compound & case & functional & remark & result \\
\hline
H-MoTe$_2$ monolayer on a polar monolayer of CuInP$_2$S$_6$ & √3×√3 on 1×1 cells, rotated by 30°, the polar layer strained to fit, as the polar layer's dipole switches from away from H-MoTe2 to toward it & rev-vdW-DF2 & not checked against measurements; sensitive to the choice of valence shells & energy change per unit area -1.49 meV/Å^2 \\
monolayer boron phosphide on a polar monolayer of α-In2Se3-type Ga2S3 & 2×2 on √3×√3 cells, rotated by 30°, the polar layer strained to fit, as the polar layer's dipole switches from away from boron phosphide to toward it & r2SCAN+rVV10 & not checked against measurements & energy change per unit area 0.69 meV/Å^2; change in the electrostatic potential jump across the slab (upper minus lower vacuum) 2.853 V; change in the mean electrostatic potential at boron phosphide's atoms relative to the polar layer's 1.345 V \\